Simulation summary

Compound, Method, Remark, Result
H_O in a-InSiO (In:Si = 5:1), HSE, a learned potential made the glass; not checked against measurements, "site-to-site variation (standard deviation) of the reaction energy per H, vacancy (q = 0) filled from H₂ gas to give the filled vacancy (q = +1), Fermi level at CBM 0.54 eV; site-to-site variation (standard deviation) of the reaction energy per H, vacancy (q = +2) filled from H₂ gas to give the filled vacancy (q = +1), Fermi level at CBM 0.58 eV"
O vacancy that has trapped two H in amorphous In–Zn oxide of composition In:Zn = 1:1, DD-PBE0, a learned potential made the glass; not checked against measurements, "site-to-site variation (standard deviation) of the reaction energy per H, vacancy (q = 0) filled from H₂ gas to give the filled vacancy (q = 0), Fermi level at CBM 0.16 eV"
H_O in a-InWO (In:W = 5:1), r²SCAN, a learned potential made the glass; not checked against measurements, "site-to-site variation (standard deviation) of the reaction energy per H, vacancy (q = 0) filled from H₂ gas to give the filled vacancy (q = +1), Fermi level at CBM 1.10 eV"
H_O in a-InTiO (In:Ti = 5:1), r²SCAN, a learned potential made the glass; not checked against measurements, "site-to-site variation (standard deviation) of the reaction energy per H, vacancy (q = 0) filled from H₂ gas to give the filled vacancy (q = +1), Fermi level at CBM 0.42 eV; site-to-site variation (standard deviation) of the reaction energy per H, vacancy (q = +2) filled from H₂ gas to give the filled vacancy (q = +1), Fermi level at CBM 0.56 eV"